Computed values

compound	system	method	remark	free-surface segregation energy from an interstitial site in bulk RuAl (negative if bound) (solute on the TiN fracture surface) [eV]
interstitial fluorine at the coincidence boundary between RuAl(110) and the N-terminated TiN(111) surface	one solute atom per 1.64 nm², matched at 13:21 surface cells, rotated by 11.3°, TiN strained by 1.7% and -1.2%	r2SCAN	not checked against measurements; an idealized interface, with no sites tried inside the TiN; a lower, rearranged form isn't counted; the host has moments that may be an artifact	-4.81